DFT results

Within transition-state theory with Eckart tunneling on PBE0-D3(BJ)//ωB97X-D3(BJ), the gas-phase oxidative addition of N2H4 to RhCl(CO)2 to form Rh(NH2)2Cl(CO)2 (remark: the same calculation in ωB97M-V missed its lab check on rates; spin-contaminated; may be far slower at low pressure; the pair may be trapped as a complex) is found to have a log10(k∞/cm³ molecule⁻¹ s⁻¹) at 100 °C of -23.4, a log10(k∞/cm³ molecule⁻¹ s⁻¹) at 200 °C of -21.5, a log10(k∞/cm³ molecule⁻¹ s⁻¹) at 300 °C of -20.3 and a log10(k∞/cm³ molecule⁻¹ s⁻¹) at 400 °C of -19.3.